Task: estimate the r2SCAN+rVV10 result for an isolated slab with 8 metal-atom layers built from bulk P21/c HfO2 in the (-101) orientation (with 3 adsorbed NH3 per face in a 35 Å² surface unit cell) (remark: not checked against measurements; some molecules are loosely bound and turn easily; sensitive to the arrangement of H).
Answer: mean cation–anion bond length in cation layer 1 (numbered from the higher-vacuum-level side) 2.127 Å, mean cation–anion bond length in cation layer 2 (numbered from the higher-vacuum-level side) 2.125 Å, mean cation–anion bond length in cation layer 3 (numbered from the higher-vacuum-level side) 2.126 Å, mean cation–anion bond length in cation layer 4 (numbered from the higher-vacuum-level side) 2.125 Å, mean cation–anion bond length in cation layer 5 (numbered from the higher-vacuum-level side) 2.125 Å and mean cation–anion bond length in cation layer 6 (numbered from the higher-vacuum-level side) 2.126 Å

Q: What does r2SCAN+rVV10 give for a freestanding ZrO2 membrane with (011) faces and 8 cation layers, derived from the polar oIII polymorph (Pca2_1) (c as the polar axis, uptake of 3 NH3 per surface in a 38 Å² cell) (remark: not checked against measurements; it may have no barrier to the lower form; only metastable)?
A: The bond length averaged over cation layer 1 counting inward from the face toward which the polarization points is 2.125 Å, the bond length averaged over cation layer 2 counting inward from the face toward which the polarization points is 2.159 Å, the bond length averaged over cation layer 3 counting inward from the face toward which the polarization points is 2.127 Å, the bond length averaged over cation layer 4 counting inward from the face toward which the polarization points is 2.133 Å, the bond length averaged over cation layer 5 counting inward from the face toward which the polarization points is 2.131 Å and the bond length averaged over cation layer 6 counting inward from the face toward which the polarization points is 2.137 Å.